Simulation summary

* CaInRh₂ (P4/mmm): r2SCAN interband ε2 (3 eV) 9.6, interband ε2 (5 eV) 8.2
* Ca₃Ge₇Ni₂ (Cmmm): r2SCAN field gradient Vzz (Ni) -1.60 ×10²¹ V/m², field gradient's asymmetry (Ni) 0.65, quadrupole coupling size (Ni) 6.27 MHz, highest NQR line (Ni) 3.35 MHz
* Cu₃Ga₂Ni (C2/m): r2SCAN reflectance (450 nm) 54 %, reflectance (550 nm) 57 %, reflectance (633 nm) 58 %, reflectance (650 nm) 59 %
* F₄ORe (C2/c): r2SCAN+rVV10 mean Bader basin volume (Re) 9.8 Å³, mean Bader basin volume (O) 15.7 Å³, mean Bader basin volume (F) 13.9 Å³
* Cu₂Sc₃Zn₉ (Immm): r2SCAN elastic constant (C44) 44.1 GPa, elastic constant (C55) 39.7 GPa, elastic constant (C66) 65.7 GPa
* Ag₂CeCl₈Li (P2/m): HSE06 theoretical least direct gap 0.33 eV
* CsAgUTe3 (Cmcm): r2SCAN+rVV10 mean Bader charge (Cs) 0.77 e, mean Bader charge (Ag) 0.02 e, mean Bader charge (U) 1.79 e, mean Bader charge (Te) -0.86 e
* AsBa₆Pt₂ (C2/m): r2SCAN+rVV10 (remark: metallic, and in good metals electrons carry most of the heat) bulk over shear modulus 2.23, longitudinal sound speed 2.07 km/s, transverse sound speed 1.10 km/s, mean sound speed 1.23 km/s, Debye temperature 101 K, minimum lattice thermal conductivity 0.18 W/(m K)
* Ba₈InPt₂Rh (P2/m): r2SCAN states at the Fermi level per eV per atom of its element (Ba 5d) 0.53, states at the Fermi level per eV per atom of its element (Rh 4d) 0.096, states at the Fermi level per eV per atom of its element (Pt 5d) 0.047, states at the Fermi level per eV per atom of its element (In 5s) 0.027, states at the Fermi level per eV per atom of its element (In 5p) 1.10
* CoO₇P₂Ra (P1̄): r2SCAN+U magnetic moment 0.00 μB/atom
* Cu₂InSm₂ (P4/mbm): r2SCAN mean Bader charge (Sm) 1.38 e, mean Bader charge (Cu) -0.99 e, mean Bader charge (In) -0.77 e
* K2NaCo(CN)6 (P21/c): r2SCAN gap slope with pressure 37.6 meV/GPa, theoretical gap slope with log volume -0.76 eV, theoretical least direct gap slope with log volume -0.83 eV, hydrostatic bulk modulus 20.3 GPa
* As₆Ba₃La₂U (C2/m): r2SCAN+rVV10 hole mass (at 3° from a) 1.1 m_e, hole mass (at 3° from the normal to the ab plane) 1.4 m_e, hole mass (along b) 1.7 m_e
* As₂BaSc₂ (I4/mmm): r2SCAN+rVV10 log moment slope with log volume 0.27, hydrostatic bulk modulus 46.9 GPa
* CuGa₂Mg₈ (C2/m): r2SCAN (remark: metallic, and in good metals electrons carry most of the heat) bulk over shear modulus 2.17, longitudinal sound speed 5.10 km/s, transverse sound speed 2.72 km/s, mean sound speed 3.04 km/s, Debye temperature 335 K, minimum lattice thermal conductivity 0.80 W/(m K)
* AsNa₄S₈Y₃ (R3̄m): HSE06 theoretical band gap with spin-orbit coupling 2.72 eV
* SrYCuTe2S (Cmcm): r2SCAN+rVV10 electron effective mass 0.47 m_e
* C₁₂H₁₁CdCl₂N₅O₃ (P1̄): r2SCAN+rVV10 electron effective mass 24.00 m_e
* Cd₃LiO₄Rb (Cm): r2SCAN electron effective mass 0.28 m_e
* NOZr₆ (P3̄1c): r2SCAN states at the Fermi level 0.66 per eV per atom
* Ge₂N₂O (Cmc2₁): r2SCAN + spin-orbit coupling valence spin splitting 6 meV, conduction spin splitting 0.00 meV
* GaMn₂Nb (Fm3̄m): r2SCAN magnetisation 1.08 T, spin polarisation at Fermi level 4 %
* In₂LaNi₄Y₂ (C2/m): r2SCAN field gradient Vzz (In) 15.4 ×10²¹ V/m², field gradient's asymmetry (In) 0.11, quadrupole coupling size (In) 287 MHz, highest NQR line (In) 47.7 MHz
* Cl₈Mn₃Tl₂ (C2/m): r2SCAN+U+rVV10 electrons per atom (filled shells, Tl 6s) 2.0, band centre from the valence band top (filled shells, Tl 6s) -3.27 eV, electrons per atom (filled shells, Tl 6p) 0.7, electrons per atom (filled shells, Mn 3d) 5.2, band centre from the valence band top (filled shells, Mn 3d) -2.89 eV, electrons per atom (filled shells, Cl 3p) 5.6